First-principles data

With DFT (PBEsol), we obtain for strontium calcium germanide (SrCaGe) (#216) (remark: without LO-TO splitting) a highest zone-center phonon frequency of 157 cm-1.
Calculations on barium tantalum oxide (Ba2Ta2O7) (#74) (on the lattice of Ba2Bi2O7) with SevenNet-l3i5 (machine-learned potential) (remark: without LO-TO splitting) yield a highest zone-center phonon frequency of 694 cm-1.